Relaxed structures from a DFT study of the reaction O-H* + GeCl4 → O-GeCl3* + HCl (first ligand exchange) on hydroxylated α-Al2O3(0001), with 15.3 bridging OH per nm²

They can include metastable forms, forms that only their symmetry keeps from distorting, and reference structures, such as a clean host or a free molecule. Many lattices were held, and may come from another functional. Learned potentials proposed many of the starting structures, and made any amorphous part.

A slab (49 Al, 4 Cl, 1 Ge, 21 H and 84 O atoms), relaxed in r2SCAN+rVV10 with the first 35 atoms held:
159
Lattice="12.5758 0 0 -6.2879 10.891 0 0 0 25" pbc="T T F"
Al 0.001 0 6
Al 8.085 1.556 6
Al 3.594 3.112 6
Al -0.897 4.668 6
Al 7.187 6.224 6
Al 2.696 7.78 6
Al -1.796 9.335 6
O 11.002 0.59 6.137
O 1.299 1.069 6.137
O 3.871 1.453 6.137
O 6.511 2.146 6.137
O 9.383 2.625 6.137
O -0.621 3.009 6.137
O 2.019 3.702 6.137
O 4.892 4.181 6.137
O 7.464 4.565 6.137
O -2.472 5.258 6.137
O 0.401 5.737 6.137
O 2.972 6.121 6.137
O 5.612 6.814 6.137
O -4.091 7.293 6.137
O -1.519 7.677 6.137
O 1.121 8.369 6.137
O 3.994 8.848 6.137
O 6.565 9.233 6.137
O -3.37 9.925 6.137
O -0.498 10.404 6.137
O 2.074 10.789 6.137
Al 5.391 1.038 7.002
Al 0.899 2.594 7.002
Al 8.984 4.149 7.002
Al 4.492 5.705 7.002
Al 0.001 7.261 7.002
Al -4.491 8.817 7.002
Al 3.594 10.373 7.002
Al 2.696 0.519 7.279
Al 10.78 2.075 7.279
Al 6.289 3.631 7.278
Al 1.797 5.187 7.278
Al -2.694 6.743 7.278
Al 5.39 8.299 7.279
Al 0.899 9.855 7.278
O 4.276 0.066 8.278
O 6.787 0.559 8.276
O 9.598 0.932 8.277
O -0.216 1.623 8.278
O 2.296 2.115 8.276
O 5.107 2.488 8.276
O 7.869 3.179 8.278
O 10.381 3.671 8.276
O 0.616 4.044 8.276
O 3.378 4.734 8.278
O 5.889 5.227 8.276
O 8.7 5.6 8.277
O -1.114 6.29 8.278
O 1.398 6.783 8.276
O 4.208 7.155 8.277
O 6.971 7.846 8.279
O -3.094 8.338 8.276
O -0.283 8.711 8.277
O 2.479 9.402 8.278
O 4.991 9.894 8.276
O -4.774 10.267 8.277
Al 8.086 1.555 9.149
Al 3.594 3.111 9.147
Al -0.896 4.666 9.149
Al 7.188 6.222 9.149
Al 2.696 7.779 9.148
Al -1.795 9.334 9.15
Al -6.287 10.89 9.149
Al 5.388 1.038 9.606
Al 0.896 2.595 9.606
Al 8.982 4.151 9.606
Al 4.488 5.706 9.606
Al -0.003 7.262 9.606
Al -4.494 8.817 9.608
Al 3.59 10.374 9.607
O 8.359 0.122 10.459
O 11.186 0.477 10.462
O 1.11 0.963 10.459
O 3.868 1.677 10.456
O 6.697 2.033 10.461
O 9.196 2.52 10.461
O -0.624 3.233 10.457
O 2.206 3.592 10.461
O 4.704 4.076 10.461
O 7.462 4.79 10.456
O -2.287 5.146 10.463
O 0.212 5.631 10.46
O 2.97 6.344 10.46
O 5.797 6.701 10.464
O 8.297 7.187 10.463
O -1.521 7.902 10.46
O 1.305 8.258 10.461
O 3.806 8.743 10.46
O 6.562 9.456 10.459
O -3.186 9.813 10.464
O -0.686 10.3 10.463
Al 2.695 0.519 11.38
Al 10.781 2.073 11.381
Al 6.29 3.629 11.377
Al 1.797 5.185 11.383
Al -2.692 6.741 11.383
Al 5.39 8.296 11.382
Al 0.899 9.853 11.383
Al 12.553 0.02 11.716
Al 8.063 1.576 11.716
Al 3.573 3.132 11.714
Al -0.919 4.687 11.716
Al 7.165 6.243 11.716
Al 2.671 7.799 11.714
Al -1.82 9.357 11.718
O 6.938 0.444 12.605
H 4.819 0.606 12.641
O 9.605 1.099 12.56
O -0.423 1.542 12.62
O 2.44 2.001 12.591
H 0.332 2.157 12.636
O 5.117 2.652 12.55
O 7.661 3.097 12.622
O -2.043 3.553 12.603
H 8.416 3.713 12.643
O 0.624 4.208 12.552
O 3.173 4.649 12.636
O 6.042 5.106 12.596
H 3.925 5.269 12.645
O 8.708 5.766 12.56
O -1.32 6.209 12.625
O 1.543 6.667 12.594
H -0.564 6.823 12.641
O 4.211 7.325 12.56
O 6.76 7.761 12.628
O -2.943 8.222 12.605
H 7.514 8.377 12.65
O -0.278 8.881 12.563
O 2.27 9.32 12.623
O 5.142 9.777 12.604
H 3.024 9.936 12.643
O -4.768 10.435 12.56
O -2.222 10.879 12.625
H 7.334 0.16 13.433
H 2.817 1.73 13.432
H -1.643 3.266 13.429
H 6.435 4.809 13.422
H 1.907 6.392 13.44
H -2.546 7.935 13.432
H 5.539 9.492 13.432
H 9.774 1.355 13.468
H 5.289 2.886 13.463
H 0.807 4.442 13.463
H 8.88 6.017 13.468
H 4.361 7.597 13.466
H -0.108 9.139 13.47
H -4.597 10.692 13.467
Cl 4.85 5.862 15.577
Cl 3.802 2.554 15.728
Cl 1.446 5.154 15.779
Ge 3.397 4.54 16.349
Cl 3.482 4.583 18.465

A slab (49 Al, 4 Cl, 1 Ge, 21 H and 84 O atoms), relaxed in r2SCAN+rVV10 with the first 35 atoms held:
159
Lattice="12.5758 0 0 -6.2879 10.891 0 0 0 25" pbc="T T F"
Al 0.001 0 6
Al 8.085 1.556 6
Al 3.594 3.112 6
Al -0.897 4.668 6
Al 7.187 6.224 6
Al 2.696 7.78 6
Al -1.796 9.335 6
O 11.002 0.59 6.137
O 1.299 1.069 6.137
O 3.871 1.453 6.137
O 6.511 2.146 6.137
O 9.383 2.625 6.137
O -0.621 3.009 6.137
O 2.019 3.702 6.137
O 4.892 4.181 6.137
O 7.464 4.565 6.137
O -2.472 5.258 6.137
O 0.401 5.737 6.137
O 2.972 6.121 6.137
O 5.612 6.814 6.137
O -4.091 7.293 6.137
O -1.519 7.677 6.137
O 1.121 8.369 6.137
O 3.994 8.848 6.137
O 6.565 9.233 6.137
O -3.37 9.925 6.137
O -0.498 10.404 6.137
O 2.074 10.789 6.137
Al 5.391 1.038 7.002
Al 0.899 2.594 7.002
Al 8.984 4.149 7.002
Al 4.492 5.705 7.002
Al 0.001 7.261 7.002
Al -4.491 8.817 7.002
Al 3.594 10.373 7.002
Al 2.695 0.519 7.282
Al 10.78 2.072 7.278
Al 6.291 3.63 7.279
Al 1.799 5.187 7.277
Al -2.697 6.743 7.273
Al 5.391 8.298 7.28
Al 0.9 9.856 7.275
O 4.276 0.073 8.279
O 6.789 0.556 8.272
O 9.601 0.928 8.275
O -0.213 1.623 8.277
O 2.296 2.127 8.295
O 5.111 2.495 8.29
O 7.873 3.174 8.275
O 10.379 3.668 8.269
O 0.623 4.046 8.288
O 3.381 4.726 8.29
O 5.886 5.218 8.284
O 8.699 5.597 8.272
O -1.123 6.294 8.263
O 1.397 6.783 8.271
O 4.207 7.15 8.277
O 6.972 7.845 8.275
O -3.094 8.341 8.273
O -0.287 8.715 8.276
O 2.479 9.399 8.275
O 4.993 9.891 8.276
O -4.773 10.27 8.276
Al 8.091 1.547 9.148
Al -0.914 4.668 9.133
Al 7.191 6.221 9.148
Al 2.695 7.78 9.146
Al 3.605 3.109 9.174
Al -1.804 9.342 9.15
Al -6.285 10.89 9.153
Al 5.395 1.036 9.613
Al 0.899 2.592 9.615
Al 8.977 4.139 9.605
Al 4.499 5.704 9.614
Al -0.02 7.29 9.584
Al -4.492 8.814 9.607
Al 3.598 10.363 9.609
O 6.717 2.026 10.446
O -0.625 3.234 10.447
O 0.16 5.648 10.404
O 8.368 0.106 10.459
O 11.194 0.471 10.46
O 1.117 0.967 10.463
O 3.865 1.682 10.456
O 9.208 2.508 10.458
O 2.236 3.626 10.528
O 4.683 4.098 10.541
O 7.464 4.781 10.452
O -2.299 5.136 10.459
O 2.964 6.312 10.45
O 5.811 6.699 10.45
O 8.303 7.181 10.456
O -1.527 7.902 10.454
O 1.311 8.239 10.457
O 3.81 8.723 10.453
O 6.569 9.456 10.458
O -3.184 9.813 10.458
O -0.678 10.293 10.462
Al 1.686 5.23 11.242
Al 2.699 0.512 11.39
Al 10.788 2.061 11.385
Al 6.323 3.614 11.389
Al -2.696 6.736 11.384
Al 5.406 8.293 11.389
Al 0.912 9.833 11.387
Al 12.56 0.012 11.726
Al 8.078 1.556 11.716
Al -0.939 4.672 11.707
Al 7.171 6.237 11.712
Al 2.707 7.778 11.724
Al -1.813 9.348 11.716
Al 3.61 3.101 11.785
O 5.187 2.586 12.493
O 0.658 4.224 12.474
O 1.619 6.58 12.528
O 4.25 7.312 12.515
O 6.955 0.421 12.605
H 4.824 0.591 12.635
O 9.619 1.087 12.56
O -0.414 1.541 12.615
O 2.441 1.996 12.593
H 0.346 2.148 12.632
O 7.687 3.08 12.616
O -2.032 3.543 12.611
O 6.057 5.087 12.588
O 8.71 5.76 12.557
O -1.314 6.199 12.605
H -0.583 6.842 12.622
O 6.775 7.756 12.614
O -2.941 8.216 12.596
H 7.531 8.368 12.648
O -0.271 8.853 12.561
O 2.272 9.286 12.621
O 5.139 9.774 12.591
O -4.76 10.433 12.562
O -2.216 10.866 12.612
H 8.445 3.689 12.652
H 3.035 9.891 12.665
H 4.212 5.071 13.045
O 3.452 4.476 13.262
H 7.341 0.148 13.442
H 5.388 2.625 13.43
H -1.645 3.265 13.447
H 0.794 4.468 13.397
H 6.419 4.839 13.445
H -2.577 7.948 13.444
H 5.464 9.481 13.446
H 9.784 1.334 13.471
H 2.764 1.741 13.467
H 8.864 6.001 13.472
H 1.728 6.353 13.456
H 4.457 7.335 13.451
H -0.113 9.126 13.467
H -4.585 10.658 13.477
Cl 3.971 2.295 15.287
Ge 3.45 4.428 15.298
Cl 1.355 5.103 15.313
Cl 4.98 5.989 15.309
Cl 3.432 4.391 17.534

A slab (49 Al, 4 Cl, 1 Ge, 21 H and 84 O atoms), relaxed in r2SCAN+rVV10 with the first 35 atoms held:
159
Lattice="12.5758 0 0 -6.2879 10.891 0 0 0 25" pbc="T T F"
Al 0.001 0 6
Al 8.085 1.556 6
Al 3.594 3.112 6
Al -0.897 4.668 6
Al 7.187 6.224 6
Al 2.696 7.78 6
Al -1.796 9.335 6
O 11.002 0.59 6.137
O 1.299 1.069 6.137
O 3.871 1.453 6.137
O 6.511 2.146 6.137
O 9.383 2.625 6.137
O -0.621 3.009 6.137
O 2.019 3.702 6.137
O 4.892 4.181 6.137
O 7.464 4.565 6.137
O -2.472 5.258 6.137
O 0.401 5.737 6.137
O 2.972 6.121 6.137
O 5.612 6.814 6.137
O -4.091 7.293 6.137
O -1.519 7.677 6.137
O 1.121 8.369 6.137
O 3.994 8.848 6.137
O 6.565 9.233 6.137
O -3.37 9.925 6.137
O -0.498 10.404 6.137
O 2.074 10.789 6.137
Al 5.391 1.038 7.002
Al 0.899 2.594 7.002
Al 8.984 4.149 7.002
Al 4.492 5.705 7.002
Al 0.001 7.261 7.002
Al -4.491 8.817 7.002
Al 3.594 10.373 7.002
Al 2.695 0.518 7.282
Al 10.78 2.072 7.279
Al 6.292 3.63 7.279
Al 1.798 5.188 7.277
Al -2.696 6.743 7.275
Al 5.391 8.299 7.281
Al 0.9 9.856 7.276
O 4.277 0.07 8.278
O 6.789 0.556 8.271
O 9.602 0.929 8.274
O -0.211 1.624 8.278
O 2.296 2.127 8.292
O 5.111 2.494 8.285
O 7.872 3.175 8.276
O 10.38 3.668 8.269
O 0.623 4.046 8.288
O 3.381 4.728 8.287
O 5.885 5.219 8.284
O 8.697 5.596 8.274
O -1.122 6.293 8.264
O 1.398 6.782 8.272
O 4.206 7.15 8.277
O 6.971 7.845 8.276
O -3.095 8.339 8.273
O -0.287 8.713 8.274
O 2.48 9.401 8.273
O 4.994 9.893 8.276
O -4.773 10.269 8.275
Al 8.092 1.547 9.149
Al -0.914 4.668 9.136
Al 2.694 7.783 9.147
Al 0.005 -0.001 9.154
Al 3.605 3.11 9.155
Al 7.189 6.222 9.152
Al -1.804 9.338 9.151
Al 5.398 1.029 9.608
Al 0.899 2.593 9.616
Al 8.974 4.141 9.608
Al 4.498 5.707 9.611
Al -0.018 7.287 9.587
Al -4.493 8.814 9.609
Al 3.6 10.366 9.61
O 3.864 1.676 10.446
O 6.712 2.024 10.445
O 0.165 5.645 10.409
O 8.368 0.109 10.455
O 11.195 0.475 10.46
O 1.12 0.966 10.462
O 9.207 2.509 10.456
O -0.62 3.236 10.453
O 2.236 3.627 10.525
O 4.689 4.09 10.527
O 7.456 4.782 10.459
O -2.298 5.136 10.459
O 2.967 6.312 10.457
O 5.806 6.7 10.455
O 8.3 7.179 10.456
O -1.528 7.9 10.454
O 1.314 8.245 10.45
O 3.813 8.727 10.451
O 6.569 9.459 10.458
O -3.184 9.811 10.457
O -0.678 10.29 10.459
Al 1.692 5.233 11.259
Al 2.698 0.503 11.395
Al 10.788 2.066 11.39
Al 6.319 3.606 11.387
Al -2.701 6.733 11.386
Al 5.406 8.3 11.395
Al 0.913 9.834 11.386
Al 12.56 0.018 11.728
Al 8.077 1.558 11.717
Al 3.621 3.068 11.734
Al -0.932 4.675 11.711
Al 7.161 6.239 11.72
Al 2.711 7.783 11.724
Al -1.811 9.345 11.717
O 5.173 2.583 12.509
O 0.664 4.237 12.505
O 1.618 6.595 12.521
O 4.253 7.324 12.523
O 6.952 0.422 12.596
O 9.617 1.094 12.56
O -0.414 1.546 12.615
O 2.45 2.007 12.579
H 0.342 2.159 12.643
O 7.678 3.087 12.603
O -2.032 3.549 12.609
H 8.43 3.702 12.65
O 6.023 5.101 12.603
O 8.7 5.756 12.557
O -1.319 6.202 12.603
H -0.596 6.853 12.62
O 6.776 7.763 12.614
O -2.945 8.215 12.592
H 7.538 8.367 12.647
O -0.268 8.85 12.559
O 2.274 9.291 12.618
O 5.14 9.783 12.593
O -4.761 10.44 12.565
O -2.218 10.863 12.61
H 4.817 0.596 12.651
H 3.032 9.9 12.667
H 4.369 5.052 12.888
O 3.512 4.556 13.12
H 7.315 0.159 13.446
H 5.403 2.693 13.44
H 0.758 4.509 13.43
H -2.598 7.952 13.449
H 5.463 9.491 13.45
H 9.782 1.326 13.475
H 2.685 1.783 13.487
H -1.66 3.279 13.453
H 6.35 4.82 13.471
H 8.857 5.974 13.477
H 1.619 6.436 13.472
H 4.402 7.397 13.469
H -0.105 9.106 13.469
H -4.58 10.65 13.482
Ge 3.481 4.505 14.968
Cl 1.359 5.301 15.339
Cl 5.587 3.717 15.385
Cl 4.212 6.491 15.626
Cl 2.731 2.537 15.652

A slab (49 Al, 4 Cl, 1 Ge, 21 H and 84 O atoms), relaxed in r2SCAN+rVV10 with the first 35 atoms held:
159
Lattice="12.5758 0 0 -6.2879 10.891 0 0 0 25" pbc="T T F"
Al 0.001 0 6
Al 8.085 1.556 6
Al 3.594 3.112 6
Al -0.897 4.668 6
Al 7.187 6.224 6
Al 2.696 7.78 6
Al -1.796 9.335 6
O 11.002 0.59 6.137
O 1.299 1.069 6.137
O 3.871 1.453 6.137
O 6.511 2.146 6.137
O 9.383 2.625 6.137
O -0.621 3.009 6.137
O 2.019 3.702 6.137
O 4.892 4.181 6.137
O 7.464 4.565 6.137
O -2.472 5.258 6.137
O 0.401 5.737 6.137
O 2.972 6.121 6.137
O 5.612 6.814 6.137
O -4.091 7.293 6.137
O -1.519 7.677 6.137
O 1.121 8.369 6.137
O 3.994 8.848 6.137
O 6.565 9.233 6.137
O -3.37 9.925 6.137
O -0.498 10.404 6.137
O 2.074 10.789 6.137
Al 5.391 1.038 7.002
Al 0.899 2.594 7.002
Al 8.984 4.149 7.002
Al 4.492 5.705 7.002
Al 0.001 7.261 7.002
Al -4.491 8.817 7.002
Al 3.594 10.373 7.002
Al 2.697 0.521 7.282
Al 10.779 2.075 7.28
Al 6.288 3.628 7.28
Al 1.797 5.183 7.279
Al -2.694 6.742 7.275
Al 5.392 8.301 7.276
Al 0.897 9.857 7.277
O 4.279 0.067 8.277
O 6.79 0.557 8.273
O 9.598 0.929 8.277
O -0.217 1.624 8.273
O 2.294 2.125 8.289
O 5.107 2.493 8.281
O 7.868 3.179 8.278
O 10.377 3.67 8.271
O 0.619 4.044 8.283
O 3.376 4.732 8.288
O 5.882 5.225 8.28
O 8.695 5.599 8.271
O -1.115 6.289 8.272
O 1.401 6.777 8.276
O 4.202 7.151 8.281
O 6.97 7.846 8.274
O -3.09 8.339 8.273
O -0.279 8.709 8.273
O 2.485 9.4 8.278
O 4.992 9.891 8.28
O -4.77 10.269 8.268
Al 0.009 0.011 9.145
Al -0.904 4.663 9.145
Al 7.187 6.222 9.14
Al 2.69 7.778 9.131
Al 8.084 1.552 9.154
Al 3.598 3.106 9.174
Al -1.788 9.338 9.151
Al 5.387 1.038 9.615
Al 0.898 2.602 9.624
Al 8.971 4.145 9.607
Al 4.48 5.694 9.601
Al -0.009 7.26 9.6
Al -4.471 8.821 9.593
Al 3.592 10.373 9.609
O -0.637 3.229 10.449
O 0.194 5.629 10.444
O 8.301 7.185 10.447
O 1.316 8.257 10.439
O 6.586 9.473 10.432
O 8.365 0.112 10.463
O 11.186 0.468 10.465
O 1.107 0.962 10.453
O 3.862 1.68 10.453
O 6.7 2.033 10.453
O 9.194 2.515 10.459
O 2.213 3.619 10.518
O 4.676 4.087 10.497
O 7.446 4.795 10.456
O -2.301 5.146 10.452
O 2.971 6.31 10.501
O 5.787 6.715 10.451
O -1.518 7.901 10.454
O 3.821 8.713 10.471
O -3.176 9.812 10.453
O -0.672 10.294 10.461
Al 5.457 8.339 11.308
Al 2.698 0.508 11.391
Al 10.772 2.069 11.392
Al 6.275 3.628 11.39
Al 1.729 5.176 11.407
Al -2.691 6.745 11.384
Al 0.914 9.848 11.395
Al 12.554 0.031 11.723
Al 8.058 1.586 11.725
Al -0.953 4.679 11.707
Al 7.196 6.244 11.702
Al 2.658 7.772 11.674
Al -1.805 9.355 11.718
Al 3.576 3.119 11.777
O 2.415 1.966 12.543
O 5.138 2.627 12.53
O 0.581 4.214 12.545
O 5.964 5.191 12.541
H 4.668 6.263 12.503
O 1.576 6.645 12.549
O 6.957 0.426 12.601
O 9.597 1.098 12.565
O -0.439 1.537 12.62
O 7.639 3.12 12.602
O 10.508 3.552 12.596
O 8.707 5.764 12.554
O -1.333 6.209 12.604
H -0.598 6.844 12.622
O 4.281 7.205 12.574
O 6.769 7.772 12.576
O -2.945 8.225 12.585
H 7.519 8.392 12.637
O -0.259 8.863 12.561
O 2.315 9.263 12.618
O 5.131 9.734 12.568
O -4.781 10.416 12.558
O -2.224 10.861 12.612
H 4.788 0.618 12.666
H 0.312 2.158 12.659
H 8.39 3.736 12.656
H 3.054 9.897 12.653
O 3.196 4.54 12.94
H -1.7 3.306 13.45
H -2.607 7.959 13.444
H 5.5 9.453 13.412
H 7.293 0.202 13.473
H 9.773 1.34 13.475
H 2.582 1.802 13.48
H 5.347 2.783 13.461
H 0.649 4.472 13.477
H 6.104 4.94 13.468
H 8.868 5.962 13.478
H 1.503 6.551 13.506
H -0.11 9.117 13.473
H -4.584 10.652 13.466
H 4.287 7.365 13.551
Ge 3.229 4.563 14.704
Cl 5.356 3.929 15.305
Cl 1.134 5.334 15.325
Cl 3.906 6.655 15.406
Cl 2.569 2.583 15.536

A slab (49 Al, 4 Cl, 1 Ge, 21 H and 84 O atoms), relaxed in r2SCAN+rVV10 with the first 35 atoms held:
159
Lattice="12.5758 0 0 -6.2879 10.891 0 0 0 25" pbc="T T F"
Al 0.001 0 6
Al 8.085 1.556 6
Al 3.594 3.112 6
Al -0.897 4.668 6
Al 7.187 6.224 6
Al 2.696 7.78 6
Al -1.796 9.335 6
O 11.002 0.59 6.137
O 1.299 1.069 6.137
O 3.871 1.453 6.137
O 6.511 2.146 6.137
O 9.383 2.625 6.137
O -0.621 3.009 6.137
O 2.019 3.702 6.137
O 4.892 4.181 6.137
O 7.464 4.565 6.137
O -2.472 5.258 6.137
O 0.401 5.737 6.137
O 2.972 6.121 6.137
O 5.612 6.814 6.137
O -4.091 7.293 6.137
O -1.519 7.677 6.137
O 1.121 8.369 6.137
O 3.994 8.848 6.137
O 6.565 9.233 6.137
O -3.37 9.925 6.137
O -0.498 10.404 6.137
O 2.074 10.789 6.137
Al 5.391 1.038 7.002
Al 0.899 2.594 7.002
Al 8.984 4.149 7.002
Al 4.492 5.705 7.002
Al 0.001 7.261 7.002
Al -4.491 8.817 7.002
Al 3.594 10.373 7.002
Al 2.697 0.521 7.281
Al 10.779 2.075 7.28
Al 6.288 3.628 7.28
Al 1.797 5.182 7.279
Al -2.694 6.742 7.275
Al 5.392 8.3 7.276
Al 0.897 9.857 7.277
O 4.279 0.068 8.276
O 6.79 0.558 8.274
O 9.598 0.928 8.278
O -0.218 1.624 8.273
O 2.294 2.125 8.29
O 5.108 2.493 8.282
O 7.868 3.179 8.279
O 10.377 3.671 8.272
O 0.619 4.044 8.284
O 3.377 4.731 8.288
O 5.883 5.225 8.281
O 8.697 5.6 8.271
O -1.115 6.289 8.273
O 1.401 6.776 8.275
O 4.202 7.151 8.279
O 6.97 7.846 8.274
O -3.09 8.34 8.272
O -0.28 8.709 8.273
O 2.484 9.4 8.279
O 4.991 9.89 8.281
O -4.771 10.269 8.268
Al 0.008 0.011 9.145
Al -0.904 4.663 9.147
Al 7.188 6.222 9.138
Al 2.69 7.776 9.128
Al 8.085 1.552 9.155
Al 3.599 3.106 9.176
Al -1.789 9.339 9.15
Al 5.388 1.039 9.616
Al 0.898 2.603 9.623
Al 8.973 4.145 9.607
Al 4.482 5.692 9.603
Al -0.012 7.26 9.599
Al -4.472 8.822 9.592
Al 3.591 10.371 9.609
O -0.637 3.229 10.45
O 0.193 5.63 10.446
O 8.302 7.187 10.446
O 1.315 8.254 10.437
O 6.585 9.473 10.431
O 8.365 0.111 10.464
O 11.185 0.467 10.464
O 1.105 0.962 10.451
O 3.864 1.68 10.454
O 6.701 2.035 10.456
O 9.194 2.515 10.46
O 2.214 3.619 10.518
O 4.678 4.084 10.5
O 7.449 4.797 10.453
O -2.301 5.146 10.455
O 2.972 6.306 10.499
O 5.784 6.718 10.451
O -1.52 7.902 10.453
O 3.819 8.709 10.472
O -3.178 9.813 10.452
O -0.673 10.294 10.459
Al 5.455 8.339 11.31
Al 2.695 0.509 11.387
Al 10.774 2.068 11.392
Al 6.28 3.635 11.395
Al 1.725 5.178 11.4
Al -2.688 6.746 11.387
Al 0.911 9.848 11.394
Al 12.553 0.027 11.722
Al 8.059 1.586 11.727
Al -0.954 4.679 11.714
Al 7.199 6.25 11.697
Al 2.651 7.766 11.667
Al -1.807 9.355 11.717
Al 3.573 3.114 11.78
O 2.404 1.962 12.546
O 5.146 2.645 12.537
O 0.586 4.218 12.538
O 5.969 5.194 12.524
H 4.666 6.263 12.535
O 6.955 0.427 12.603
O 9.598 1.094 12.563
O -0.439 1.533 12.619
O 7.644 3.12 12.607
O 10.51 3.548 12.6
O 8.707 5.767 12.555
O -1.333 6.208 12.608
O 1.556 6.642 12.552
H -0.58 6.823 12.634
O 4.267 7.199 12.602
O 6.767 7.773 12.575
O -2.946 8.225 12.585
H 7.513 8.398 12.638
O -0.261 8.867 12.554
O 2.312 9.26 12.613
O 5.127 9.733 12.566
H 3.052 9.892 12.646
O -4.782 10.413 12.558
O -2.228 10.861 12.608
H 4.791 0.607 12.668
H 0.321 2.143 12.66
H 8.396 3.735 12.663
O 3.205 4.522 12.956
H -2.607 7.963 13.445
H 5.492 9.448 13.41
H 7.284 0.188 13.474
H 9.779 1.326 13.475
H 2.663 1.761 13.459
H 5.353 2.689 13.474
H -1.7 3.299 13.454
H 0.689 4.383 13.484
H 6.106 4.977 13.459
H 8.863 5.971 13.478
H 1.716 6.566 13.503
H -0.099 9.094 13.472
H -4.589 10.661 13.465
H 4.172 7.356 13.575
Ge 3.282 4.464 14.718
Cl 3.06 6.775 15.241
Cl 3.582 2.261 15.297
Cl 5.384 4.743 15.477
Cl 1.222 4.301 15.57

A slab (49 Al, 4 Cl, 1 Ge, 21 H and 84 O atoms), relaxed in r2SCAN+rVV10 with the first 35 atoms held:
159
Lattice="12.5758 0 0 -6.2879 10.891 0 0 0 25" pbc="T T F"
Al 0.001 0 6
Al 8.085 1.556 6
Al 3.594 3.112 6
Al -0.897 4.668 6
Al 7.187 6.224 6
Al 2.696 7.78 6
Al -1.796 9.335 6
O 11.002 0.59 6.137
O 1.299 1.069 6.137
O 3.871 1.453 6.137
O 6.511 2.146 6.137
O 9.383 2.625 6.137
O -0.621 3.009 6.137
O 2.019 3.702 6.137
O 4.892 4.181 6.137
O 7.464 4.565 6.137
O -2.472 5.258 6.137
O 0.401 5.737 6.137
O 2.972 6.121 6.137
O 5.612 6.814 6.137
O -4.091 7.293 6.137
O -1.519 7.677 6.137
O 1.121 8.369 6.137
O 3.994 8.848 6.137
O 6.565 9.233 6.137
O -3.37 9.925 6.137
O -0.498 10.404 6.137
O 2.074 10.789 6.137
Al 5.391 1.038 7.002
Al 0.899 2.594 7.002
Al 8.984 4.149 7.002
Al 4.492 5.705 7.002
Al 0.001 7.261 7.002
Al -4.491 8.817 7.002
Al 3.594 10.373 7.002
Al 2.696 0.518 7.28
Al 10.779 2.074 7.28
Al 6.29 3.629 7.279
Al 1.797 5.185 7.28
Al -2.695 6.742 7.275
Al 5.39 8.3 7.278
Al 0.899 9.857 7.277
O 4.279 0.069 8.277
O 6.788 0.56 8.275
O 9.597 0.932 8.273
O -0.213 1.627 8.273
O 2.296 2.125 8.289
O 5.109 2.493 8.281
O 7.869 3.178 8.278
O 10.38 3.67 8.274
O 0.621 4.044 8.286
O 3.375 4.731 8.293
O 5.882 5.222 8.282
O 8.697 5.598 8.27
O -1.113 6.289 8.274
O 1.403 6.776 8.278
O 4.2 7.147 8.28
O 6.969 7.844 8.272
O -3.091 8.339 8.27
O -0.281 8.71 8.273
O 2.481 9.402 8.275
O 4.99 9.892 8.275
O -4.771 10.27 8.269
Al 0.003 0.007 9.148
Al -0.902 4.665 9.145
Al 7.186 6.223 9.14
Al 2.692 7.783 9.138
Al -1.793 9.336 9.147
Al 8.088 1.553 9.153
Al 3.601 3.106 9.159
Al 5.394 1.037 9.61
Al 0.897 2.597 9.619
Al 8.975 4.147 9.605
Al 4.485 5.699 9.613
Al -0.006 7.263 9.599
Al -4.486 8.82 9.596
Al 3.595 10.372 9.611
O 11.19 0.486 10.443
O 8.305 7.184 10.439
O 1.315 8.25 10.44
O 6.573 9.469 10.43
O 8.361 0.119 10.455
O 1.11 0.962 10.453
O 3.866 1.676 10.451
O 6.698 2.036 10.463
O 9.194 2.518 10.46
O -0.625 3.236 10.462
O 2.206 3.611 10.525
O 4.683 4.074 10.501
O 7.455 4.795 10.45
O -2.296 5.147 10.454
O 0.198 5.631 10.451
O 2.977 6.305 10.516
O 5.785 6.713 10.457
O -1.518 7.9 10.453
O 3.812 8.71 10.456
O -3.178 9.809 10.45
O -0.676 10.296 10.46
Al 2.689 0.497 11.379
Al 10.776 2.066 11.389
Al 6.293 3.643 11.392
Al 1.733 5.187 11.394
Al -2.694 6.746 11.382
Al 5.435 8.336 11.355
Al 0.913 9.847 11.381
Al 12.547 0.02 11.727
Al 8.063 1.581 11.726
Al 3.587 3.09 11.737
Al -0.953 4.68 11.708
Al 7.193 6.259 11.696
Al 2.679 7.783 11.694
Al -1.809 9.349 11.713
O 6.001 5.172 12.541
O 5.11 9.77 12.515
O -4.775 10.418 12.544
O 6.953 0.433 12.617
H 4.823 0.582 12.636
O 9.603 1.101 12.554
O -0.434 1.541 12.617
O 2.425 1.963 12.552
O 5.14 2.656 12.557
O 7.645 3.111 12.616
O 10.508 3.554 12.595
O 0.583 4.244 12.597
O 8.709 5.767 12.553
O -1.326 6.211 12.609
O 1.565 6.655 12.556
H -0.59 6.849 12.609
O 6.766 7.767 12.569
O -2.943 8.223 12.586
O -0.265 8.868 12.556
O 2.285 9.29 12.591
O -2.221 10.863 12.61
H 0.324 2.149 12.662
H 8.4 3.723 12.67
H 4.583 6.389 12.667
O 4.239 7.316 12.663
H 7.483 8.416 12.665
H 3.042 9.9 12.656
O 3.202 4.537 12.87
H 7.363 0.143 13.439
H 2.697 1.674 13.428
H -1.711 3.277 13.443
H -2.594 7.958 13.442
H 9.808 1.249 13.478
H 5.466 2.591 13.455
H 0.6 4.62 13.483
H 6.227 4.954 13.451
H 8.853 6.013 13.468
H 1.627 6.598 13.513
H -0.105 9.128 13.465
H 5.161 9.55 13.467
H -4.633 10.575 13.479
H 4.335 7.754 13.724
Ge 3.268 4.407 14.586
Cl 4.42 8.513 15.17
Cl 3.085 2.451 15.477
Cl 5.068 5.104 15.48
Cl 1.661 5.514 15.499
